Computed values

[r2SCANh] Ca2Sn2OsO24S5 in P1: computed smallest valence-to-conduction band separation at the same k-point = 2.57 eV, computed band gap with SOC = 1.95 eV, crystallographic density D_x = 3.40 g/cm3, energy relative to the most stable decomposition products = 54 meV per atom
[DFT-HSE06] Cd2Sr6As2S5 in R-3m: computed electronic band gap = 1.68 eV